Computed values

Task: estimate the r²SCAN result for a (321)-oriented surface of Al4Cu3Ga3 in Im-3m, cubic.
Answer: γ_surf 0.82 J/m²

Q: What does r2SCAN+rVV10 give for a (010)-oriented surface of As4BeCd in F222, orthorhombic?
A: The γ_surf is 0.50 J/m².

Q: What does r2SCAN+rVV10 give for the (100) surface of MgI2 in Ibam?
A: The γ_surf is 0.10 J/m².

Task: estimate the G0W0 from r2SCAN (with r2SCAN's spin-orbit coupling added) result for Al2As4HgSi3 in C2, monoclinic.
Answer: minimum vertical band gap from one-shot GW with spin-orbit coupling 2.14 eV and theoretical Eg,dir − Eg (G0W0+SOC) 0.31 eV